DFT results

HISS predicts that V_O–H complex near the a-SiO2/a-InGaZnO4 interface, model 2 (1.7 Å into the amorphous SiO2 from interface 1) (remark: one site in one model; a nearby site is lower; a lower state of another sort isn't counted; includes a wider rearrangement of the stack; the passivant doesn't stay bonded at the defect; not checked against measurements) has a binding energy (positive if bound) relative to a free H atom (charge +1 before and after) of 3.29 eV.
r2SCAN ΔSCF on r2SCAN+rVV10 geometries predicts that a C atom (in C4H4S; bonded to H and 2 C, and to Co of the surface; C-C 1.43 to 1.45 Å, C-surface Co 2.30 Å) of reacted thiophene (rearranged) on bare Co(0001) (coverage 1.19 per nm²) (remark: not checked against measurements; other products may be lower) has a core-level C 1s binding-energy shift (relative to C bonded to H and 2 C in gaseous thiophene, after adding the adsorbate-free surface's work function) of -0.91 eV, an initial-state part of the C 1s shift (relative to C bonded to H and 2 C in gaseous thiophene, after adding the adsorbate-free surface's work function) of 2.21 eV and a final-state (screening) part of the C 1s shift (relative to C bonded to H and 2 C in gaseous thiophene, after adding the adsorbate-free surface's work function) of -3.12 eV.
LAK ΔSCF on r2SCAN geometries predicts that an In atom (neighbours O at 2.11, 2.17, 2.18 and 2.27 Å; H at 1.81 Å; nearest metal Zn at 3.00 Å; 1.81 Å from the defect) at an O vacancy holding two H (charge 0; as two H on metals; the missing O was bonded to 4 In; nearest metals In at 2.1 Å, In at 2.3 Å, In at 2.3 Å, In at 2.5 Å and Zn at 3.5 Å) in amorphous InGaZnO4 of low density (5.53 g/cm³) (remark: not checked against measurements; a learned potential made the glass; the structure isn't a minimum in HSE06) has a core-level In 3d binding-energy shift (relative to its element's mean in the defect-free film) of 0.09 eV.
rev-vdW-DF2 predicts that bare NiAl(110) has a work function of 4.87 eV.
PBEsol on r2SCAN geometries predicts that Ti_Ta substitutional defect in amorphous Ta36Si14N50 (mean over sites) (remark: not checked against measurements; a learned potential made the glass; only 1 site gave a value; sites were chosen for an easy hop of the host's atom) has a binding energy to a neighbouring Ta vacancy (positive if they attract) of -0.26 eV, a barrier to hop into a neighbouring Ta vacancy of 0.75 eV and an activation energy of the vacancy hop relative to Ta's own (barrier difference less binding) of 0.03 eV.
PBE0-D3(BJ) on r2SCAN+rVV10 geometries gives one NO molecule in hydrogenated amorphous silicon carbide (SiC:H) with 42% H (modelled as Si40C44H60) (at one cell's bottleneck, in a ring of 9 Si and 9 C atoms, centred 1.84 Å from the nearest atom of the undisturbed glass, closest contact N to H 1.84 Å) (remark: not checked against measurements; the glass is a bond-switching model; the search can miss sites where the gas takes an electron or reacts; for the intact gas, which may also react with the glass) a barrier to permeation (highest point of the easiest path through the glass, relative to the free gas) of 1.40 eV and a barrier to diffusion (highest point of the easiest path through the glass, relative to the lowest site) of 1.71 eV.
LAK on r2SCAN geometries gives an In atom (neighbours O at 2.08, 2.12, 2.15, 2.22 and 2.23 Å; nearest metal Ga at 3.13 Å; 4.61 Å from the defect) at an O vacancy (charge +1; the missing O was bonded to 1 Ga and 2 Zn; nearest metals Ga at 1.7 Å, Zn at 2.0 Å, Zn at 2.1 Å, Zn at 3.0 Å and Ga at 3.5 Å) in amorphous In-Ga-Zn oxide (In:Ga:Zn = 2:1:3) (remark: not checked against measurements; a learned potential made the glass; the isotropic part lacks core polarization; this form is never the stable one in HSE06) an isotropic ¹¹⁵In hyperfine coupling of 66.1 MHz, a principal ¹¹⁵In hyperfine value (smallest in size) of 63.4 MHz, a principal ¹¹⁵In hyperfine value (middle in size) of 64.0 MHz and a principal ¹¹⁵In hyperfine value (largest in size) of 70.8 MHz.
r2SCAN+rVV10 predicts that H2O2 on Mo(110) with one threefold-hollow O per two surface Mo atoms in a (2×1) arrangement (coverage 0.89 per nm², intact) (remark: at best metastable, as a reacted form is lower in r2SCAN+rVV10) has a deformation energy of the surface of 0.10 eV, a deformation energy of the adsorbate of 0.05 eV, an interaction energy of the deformed adsorbate and surface of -1.12 eV, a nonlocal dispersion term of the adsorption energy of -0.25 eV, a zero-point energy change on adsorption of 0.05 eV and a highest harmonic wavenumber of the adsorbate of 3580 cm-1.
ωB97X-D3(BJ) gives the entrance-channel complex of the gas-phase CuI + HCOOH → Cu(HCOO) + HI protolysis (singlet) a H-I distance (bond that the reaction forms) of 2.88 Å and a H-I Mayer bond order (bond that the reaction forms) of 0.12.
DFT-r2SCAN gives zinc blende GaN doped with 4.17% La on the cation sites (stress-free, one quasi-random Ga46La2N48 cell) (remark: not checked against measurements) an energy relative to the wurtzite phase of 20.0 meV per formula unit.
B2GP-PLYP-D3(BJ)//ωB97X-D3(BJ) predicts that the gas-phase dissociative electron attachment e⁻ + PH2(CF3) → PH2 + CF3⁻ (remark: not checked against measurements) has a thermochemical threshold energy at 0 K of 1.31 eV.
HSE06 on r2SCAN geometries predicts that a Zn atom (bonded to 4 O; 3.90 Å from the defect) at interstitial H (charge -1; as a hydroxyl; nearest metals Zn at 2.5 Å, Zn at 2.6 Å, Ga at 2.9 Å, In at 3.4 Å and Ga at 3.5 Å) in amorphous In-Ga-Zn-O (In:Ga:Zn = 1:1:2) (remark: such values missed their lab check; a learned potential made the glass; metals trap two of the electrons, and in HSE06 such forms are almost never as stable as charge +1) has a quadrupole coupling C_Q of ⁶⁷Zn of 24.0 MHz.
optB88-vdW//r2SCAN+rVV10 gives the reaction [O]* + Hf(NMe2)4 → NMe2* + [O]Hf(NMe2)3 (Hf(NMe2)4 = tetrakis(dimethylamido)hafnium) at a full inhibitor layer of butanoic acid (bound by nPrCOOH → C4H7O* + O* + ½ H2; 4.0 per nm²) on bare W(110) (1.48 nm² cell) (remark: not checked against measurements; from a constrained structure, not a true saddle; the true top may be higher) a transition-state energy (relative to the separated reactants) of 0.96 eV and an activation barrier (from the adsorbed state) of 2.15 eV.
DFT-r2SCAN predicts that a Zn atom (bonded to 4 O and 1 H; to 5 O without the defect; 1.95 Å from the defect) at an O vacancy holding one H (charge +1; as H on metal; the missing O was bonded to 1 In and 3 Zn; nearest metals Zn at 2.0 Å, In at 2.1 Å, Zn at 2.4 Å, Zn at 2.5 Å and Zn at 3.4 Å) in amorphous In-Ga-Zn-O (In:Ga:Zn = 3:1:2) (remark: such values missed their lab check; a learned potential made the glass; the sign means little, as η is near 1) has a quadrupole coupling C_Q of ⁶⁷Zn of 10.5 MHz and a field-gradient asymmetry η of 1.
LDA + Kubo-Greenwood on PBEsol geometries gives anti-site disordering in hafnium monosilicide (HfSi) in Pnma, #62 (long-range order parameter 0.75, where 1 is ordered and 0 random, atoms at rest, averaged over directions) (remark: not checked against measurements; spin-orbit coupling, which is left out, would probably raise it; the lattice partly rebuilt itself on relaxing; a cell changed shape, which a film might not allow) a residual resistivity of 177 μΩ cm.
HSE06 + Boltzmann transport with a constant mean free path gives ZrOsGe in P-62m, #189 (r2SCAN structure) (remark: not checked against measurements) a transverse orbital magnetoresistance Δρ/ρ (averaged over three axes, with field times mean free path at 100 T nm) of 1.5 %, a transverse orbital magnetoresistance Δρ/ρ (averaged over three axes, with field times mean free path at 1000 T nm) of 48 %, a longitudinal orbital magnetoresistance Δρ/ρ (averaged over three axes, with field times mean free path at 100 T nm) of 0.57 % and a longitudinal orbital magnetoresistance Δρ/ρ (averaged over three axes, with field times mean free path at 1000 T nm) of 11 %.
r2SCAN+rVV10 gives interstitial F in 2H-WSe2 in P63/mmc a Bader charge of the F atom (defect charge -1) of -0.76 e.
RPBE gives regular homopolar Si-Si bond near the Si4O5N2/Si(001) interface (0.1 Å into the amorphous Si4O5N2 from interface 2, total charge 0, reaction: Si-Si + H2 → Si-H + H-Si) (remark: one path at one site in one model; not checked against measurements) a reaction energy (final less initial state) of 1.08 eV.
r2SCAN+rVV10 predicts that a single Mo adatom on Ru(0001), with a quarter layer of O in hcp hollows (2×2) (unreacted with the surface) (remark: this method missed its lab check; rests on an intact structure that is metastable against reacting with the surface; the slab's magnetism may be an artefact) has a binding energy against the free atom (positive if bound) of 3.70 eV.
DFT-r2SCAN gives a Ga atom (bonded to 4 O and 1 H; to 5 O without the defect; 1.75 Å from the defect) at an O vacancy holding two H (charge 0; as two H on metals; the missing O was bonded to 2 In, 1 Ga and 1 Zn; nearest metals Ga at 2.2 Å, Zn at 2.2 Å, In at 2.2 Å, In at 2.3 Å and In at 3.6 Å) in amorphous In-Ga-Zn oxide (In:Ga:Zn = 10:1:1) (remark: such values missed their lab check; a learned potential made the glass) a quadrupole coupling C_Q of ⁷¹Ga of 14.1 MHz and a field-gradient asymmetry η of 0.31.
harmonic transition-state theory on optB88-vdW//rev-vdW-DF2 predicts that CH3NCH* → CH3N* + CH* on the Si-terminated ZrSi2(021) surface (c < a < b) (remark: the same calculation in rev-vdW-DF2 missed its lab check on barriers) has a log10 of the forward rate constant in s⁻¹ (200 °C) of 3.7, a log10 of the forward rate constant in s⁻¹ (300 °C) of 5.2, a log10 of the forward rate constant in s⁻¹ (400 °C) of 6.4 and a log10 of the backward rate constant in s⁻¹ (300 °C, per site at unit coverages) of -4.2.
r2SCAN+rVV10 predicts that the reaction [C2H3O2]* + AlMe2(OiPr) → Me* + [C2H3O2]AlMe(OiPr) (AlMe2(OiPr) = isopropoxodimethylaluminium) at a full inhibitor layer of acetic acid (bound by AcOH + OH* → C2H3O2* + H2O; 3.4 per nm²) on amorphous SiO2 with 4.1×10¹⁴ OH/cm² (1.45 nm² cell) (remark: an unconfirmed saddle; one patch of a glass that a learned potential made; the slab has a lower form) has a Bader charge of the reacting Si atom at the transition state of 3.28 e, a Bader charge of the reacting O atom at the transition state of -1.42 e, a Bader charge of the reacting Al atom at the transition state of 2.48 e and a Bader charge of the reacting C atom at the transition state of -0.73 e.
ωB97M-V/C-PCM//B3LYP-D4 predicts that the aqueous cleavage of the Si-O bond of Si(OSiH3)2(OCH3)-OSiH3 (a cluster model of SiO2) by acid hydrolysis with H3O⁺ (3 further explicit waters, etchant at 1 mol/L, associative path) (remark: this method missed its lab check; probably too high, as the hydronium must stay beside the bond) has a Gibbs energy barrier at 25 °C (largest rise from the reactants or any minimum reached first) of 92.1 kJ/mol and a log10 of the Eyring rate per bond in s⁻¹ (25 °C, 1 mol/L of etchant) of -3.3.
transition-state theory on rev-vdW-DF2//r2SCAN+rVV10 predicts that H2O adsorbed on a full inhibitor layer of aniline (bound by aniline + OH* → C6H6N* + H2O; 4.2 per nm²) on model native oxide of Cu: Cu2O(100), bridging OH coverage 5.6 per nm² (1.43 nm² cell, gas at 10 Pa) (remark: r2SCAN+rVV10 missed its lab check on layers' densities and losses) has a log10 of the equilibrium fractional coverage by the intact molecule, ignoring reactions (250 °C) of -8.3.